Computed values

cubic Cs2 H6 Si1 (space group Fm-3m), +2% uniaxial strain along [001], other dimensions held by GAM (remark: doubtful) → hole mass (harmonic mean over directions) 1.942 m_e
Nb3SnGe5 (space group C2), on the lattice of V3SnGe5 by PBEsol → density of states within about 0.2 eV of the Fermi level 0.400 states/eV per atom
monoclinic Mg5 Nb1 O6 (space group C2/m) by r2SCAN (remark: doubtful: a missing or small moment may come from starting with too little spin, or none) → formation energy -2.55 eV per atom
Ag9Li (space group Pmmm), on the lattice of Ag9Cu by rev-vdW-DF2 (remark: doubtful: the k-mesh, or the interpolation on it, may be too coarse) → density of states within about 0.2 eV of the Fermi level 0.258 states/eV per atom
trigonal Co8 Mo1 Nb2 W1 (space group P3m1) by BEEF-vdW (remark: doubtful: a missing or small moment may come from starting with too little spin, or none) → formation energy -0.03 eV per atom
Cr2GaC MAX phase, -2% biaxial strain in the (0001) plane by PBEsol → density of states within about 0.2 eV of the Fermi level 0.737 states/eV per atom, energy relative to the unstrained cell 9.477 meV/atom, mean in-plane stress, positive in tension -7.480 GPa
tetragonal Al1 Co2 Rh2 Ti2 Zn1 (space group P4mm) by MACE-MPA-0 (machine-learned potential) → volume 13.3 Å³ per atom
Cs3MnCl5 (space group I4/mcm) by HSE06 → bulk modulus 11 GPa
tetragonal Li2 Mg1 S4 Si1 (space group I-4), +1% biaxial strain in the (001) plane by r2SCAN → energy relative to the unstrained cell 0.455 meV/atom, mean in-plane stress, positive in tension 0.421 GPa
monoclinic Al1 S4 W1 (space group C2/m) by r2SCAN → onset of strong absorption (10 per μm) 1.133 eV, reflectance at 589 nm 42.45 %, refractive index at 589 nm 3.340, extinction coefficient at 589 nm 2.092, refractive index at 193 nm 2.419, extinction coefficient at 193 nm 1.657
monoclinic Mn1 Ni2 (space group Cm) by PBEsol → net magnetic moment 0.00 μB per atom
orthorhombic Ca2 Cd1 O3 (space group Immm) by PBEsol → volume 13.3 Å³ per atom
monoclinic Mo4 Re1 S9 Te1 (space group Cm), -2.4% biaxial strain in the (001) plane by rVV10 → longest distance from Re to its first shell of neighbours 2.431 Å, strain normal to the (001) plane 2.834 %
layered perovskite Sr2Nb2O7 (space group Cmc2_1) by PBEsol → mean electron effective mass 0.89 electron masses
SiClF3 (space group Cmc21), at 3 GPa by LDA → mean electron effective mass 0.95 electron masses
hexagonal Mn (space group P6_3/mmc) by PBEsol → theoretical band gap 0.00 eV [experiment: Mn (phase not stated): band gap 0 eV (a metal, no gap)]